Calculated properties

* a-SiO2 slab with 4.1 surface OH per nm², reaction O-H* + AlCl3 → O-AlCl2* + HCl at a full inhibitor layer of (dimethylamino)trimethylsilane (bound by SiMe3(NMe2) + H* → SiC3H9* + C2H7N; 2.8 per nm²), 1.45 nm² cell, gas at 10 Pa: transition-state theory on rev-vdW-DF2//r2SCAN+rVV10 (remark: not checked against measurements; one patch of a glass that a learned potential made; the slab has a lower form; with estimated vibrations) log₁₀ of the net reaction rate per surface site (s⁻¹) at 150 °C, side reactions ignored -7.8, log₁₀ of the net reaction rate per surface site (s⁻¹) at 250 °C, side reactions ignored -6.4, log₁₀ of the net reaction rate per surface site (s⁻¹) at 350 °C, side reactions ignored -5.4